pyrophyllite (AlSi2O5(OH)) (P-1): theory against experiment

### Formation energy
| source | value | notes |
|---|---|---|
| r2SCAN+D4 | -2.843 eV/atom | calculated |
| r2SCAN+rVV10 | -2.849 eV/atom | calculated |
| expt. | -5640 kJ/mol for Al2Si4O10(OH)2, or -2.9227 eV/atom | formation enthalpy, pyrophyllite, 298.15 K |
| expt. | -5643.3 kJ/mol for Al2Si4O10(OH)2, or -2.9244 eV/atom | formation enthalpy, pyrophyllite, 298.15 K |
| expt. | -5628.8 kJ/mol for Al2Si4O10(OH)2, or -2.9169 eV/atom | formation enthalpy, pyrophyllite, 298.15 K |

### Density
| source | value | notes |
|---|---|---|
| r2SCAN+D4 | 2.86 g/cm³ | calculated |
| r2SCAN+rVV10 | 2.88 g/cm³ | calculated |
| expt. | 2.8 g/cm³ | pyrophyllite, printed as specific gravity |
| expt. | 2.84 g/cm³ | pyrophyllite |
| expt. | 2.863 g/cm³ | pyrophyllite, X-ray density |